r2SCAN+rVV10 predicts that SrMg2BiSb [P3m1] (at 300 K) has a lattice contribution to the thermal conductivity of 5.0 W/m-K, a k_L (no isotope scattering) of 5.0 W/m-K, a lattice contribution to the thermal conductivity with 100 nm grains of 3.2 W/m-K, a lattice thermal diffusivity of 3.9 mm²/s, a constant-volume volumetric heat capacity ρc_v of 1.28 MJ/(m³ K) and a heat-capacity-weighted phonon–phonon linewidth in per cent of frequency of 0.88.
r²SCAN predicts that Cu2ScGaO4 [#164] (at a temperature of 600 K) has a lattice contribution to the thermal conductivity of 7.5 W/m-K, a k_L (no isotope scattering) of 7.6 W/m-K, a lattice contribution to the thermal conductivity with 100 nm grains of 5.5 W/m-K, a lattice thermal diffusivity of 2.3 mm²/s, a constant-volume volumetric heat capacity ρc_v of 3.27 MJ/(m³ K) and a heat-capacity-weighted phonon–phonon linewidth in per cent of frequency of 5.1.
r²SCAN gives scheelite-type YVO4 [#88] (at a temperature of 300 K) a lattice contribution to the thermal conductivity of 7.5 W/m-K, a k_L (no isotope scattering) of 7.5 W/m-K, a lattice contribution to the thermal conductivity with 100 nm grains of 5.6 W/m-K, a lattice thermal diffusivity of 2.9 mm²/s, a constant-volume volumetric heat capacity ρc_v of 2.60 MJ/(m³ K) and a heat-capacity-weighted phonon–phonon linewidth in per cent of frequency of 1.6. In experiments on YVO4 (I41/amd), the thermal conductivity is 7 W/(m K) (single crystal, along a, undoped, approximate literature average).
r2SCAN+U gives MnZr2TaO8 [#12] (at a temperature of 600 K) a phonon thermal conductivity along the a axis of 3.4 W/m-K, a phonon thermal conductivity along b of 3.8 W/m-K and a LTC along the c-axis of 4.0 W/m-K.
r²SCAN predicts that Ca3V2O3S4 [#173] (at a temperature of 300 K) has a lattice contribution to the thermal conductivity of 1.5 W/m-K, a k_L (no isotope scattering) of 1.5 W/m-K, a lattice contribution to the thermal conductivity with 100 nm grains of 1.3 W/m-K, a lattice thermal diffusivity of 0.76 mm²/s, a constant-volume volumetric heat capacity ρc_v of 1.97 MJ/(m³ K) and a heat-capacity-weighted phonon–phonon linewidth in per cent of frequency of 3.1.
r2SCAN+rVV10 predicts that PtSe2 [R-3m] (at 600 K) has a phonon thermal conductivity along the a axis of 40 W/m-K, a phonon thermal conductivity along b of 40 W/m-K and a LTC along the c-axis of 1.1 W/m-K.
r²SCAN gives PtGaO4 [#109] (at a temperature of 300 K) a lattice contribution to the thermal conductivity of 23 W/m-K, a k_L (no isotope scattering) of 23 W/m-K, a lattice contribution to the thermal conductivity with 100 nm grains of 13 W/m-K, a lattice thermal diffusivity of 7.9 mm²/s, a constant-volume volumetric heat capacity ρc_v of 2.87 MJ/(m³ K) and a heat-capacity-weighted phonon–phonon linewidth in per cent of frequency of 0.77.
r2SCAN+rVV10 predicts that NiGa2Te4 [#1] (at a temperature of 600 K) has a phonon thermal conductivity along the a axis of 1.2 W/m-K, a phonon thermal conductivity along b of 1.2 W/m-K and a LTC along the c-axis of 1.4 W/m-K.